First-principles data

- α-cristobalite SiO2(101) with a single-silanol density of 4.9 nm⁻², reaction O-Si(SiCl3)Cl2* + Me2NNH2 → O-Si(SiCl3)Cl(NHNMe2)* + HCl (co-reactant's ligand exchange; following O-H* + Si2Cl6 → O-Si(SiCl3)Cl2* + HCl; the grafted Si is bonded to one O of the surface; SiCl3 = trichlorosilyl), A_cell = 1.63 nm²: HSE06-D3(BJ)//r2SCAN+rVV10 with a CCSD(T) cluster correction (remark: r2SCAN+rVV10 missed its lab check on barriers; a higher saddle may lie on the way; no saddle was found) activation barrier (from the adsorbed state) 0.81 eV
- F-terminated Si(100)-(2×1) (one F per dimer atom), etch step (*Si)2(*SiF)SiF → the surface without it + SiF2(g) (SiF2 leaving, with its neighbour's F; biaxially strained by -2%), A_cell = 1.14 nm²: HSE06-D3(BJ)//r2SCAN+rVV10 (remark: r2SCAN+rVV10 missed its lab check on barriers; for the first to leave a perfect terrace; the products lie above the transition state; the saddle covers only part of the step) activation barrier 2.12 eV, overall barrier (largest rise from any state to a later one, desorption included) 4.58 eV
- hydroxylated β-Ga2O3(010) with 5.8 terminal and 5.8 bridging OH per nm², etch step *Ga + *OH + HF(g) + H2O(g) → *Ga-F + H2O(g) + H2O(g) (HF turning OH into H2O, with H2O as the proton's relay), A_cell = 1.37 nm²: RPBE//r2SCAN+rVV10 (remark: not checked against measurements; a barrierless path may exist; a higher saddle may lie on the way; the saddle covers only a later part of the step) activation barrier (from the start of the path) 0.01 eV, transition-state energy (relative to the separated reactants) -0.76 eV
- β-Si3N4(0001) with NH2 and NH coverages of 6.0 and 6.0 nm⁻², etch step (*N)2(*NH)Si(CF3) + HCl(g) → (*N)2(*NH)SiCl + CHF3(g) (HCl replacing CF3), A_cell = 1.50 nm²: r2SCAN+rVV10 (remark: this method missed its lab check on barriers; a higher saddle may lie on the way; a proton is already shared or passed in the adsorbed state) activation barrier (from the adsorbed state) 2.99 eV
- H/Ge(110) at a coverage of one H on every top-layer Ge atom, etch step (*Ge)(*GeH)2Ge• + CHF3(g) → (*Ge)(*GeH)2GeF + CHF2(g) (the dangling bond taking F from CHF3), A_cell = 1.36 nm²: HSE06-D3(BJ)//r2SCAN+rVV10 with a ωB97M-V cluster correction (remark: r2SCAN+rVV10 missed its lab check on barriers; semilocal DFT tends to lower or remove radicals' barriers) activation barrier (from the adsorbed state) 1.84 eV, transition-state energy (relative to the separated reactants) 1.69 eV, reverse barrier (from the adsorbed products) 1.14 eV, overall barrier (largest rise from any state to a later one, desorption included) 1.84 eV
- clean (10-10) surface of GaN, reaction N2H4 → NHNH2* + H* (dissociative adsorption), in-plane supercell area 0.99 nm²: ωB97M-V//r2SCAN+rVV10 (remark: r2SCAN+rVV10 missed its lab check on barriers) activation barrier (from the adsorbed state) 0.22 eV, transition-state energy (relative to the separated reactants) -1.84 eV, reverse barrier 0.79 eV
- hydroxylated monoclinic ZrO2(001), with 7.5 bridging OH per nm², reaction O-AlMe(OiPr)* + H2O → O-Al(OH)(OiPr)* + CH4 (co-reactant's ligand exchange; following O-H* + AlMe2(OiPr) → O-AlMe(OiPr)* + CH4; the grafted Al is bonded to two O and one OH of the surface), 1.07 nm² cell: HSE06-D3(BJ)//r2SCAN+rVV10 (remark: r2SCAN+rVV10 missed its lab check on barriers) activation barrier (from the adsorbed state) 0.93 eV, transition-state energy (relative to the separated reactants) 0.00 eV, reverse barrier (from the adsorbed products) 1.09 eV
- otherwise H-covered Si(001)-2×1, with its top layer of Ge, reaction GeH2C4H9* → GeH3* + CH2C(CH3)2(g) (β-hydride elimination; the group's β H atom goes to the Ge atom that bore the alkyl) at the two atoms of one dimer (Ge-GeH2C4H9 and Ge-H), 2.36 nm² cell: HSE06-D3(BJ)//r2SCAN+rVV10 with a ωB97M-V cluster correction (remark: not checked against measurements) activation barrier 3.59 eV, reverse barrier (from the adsorbed products) 2.60 eV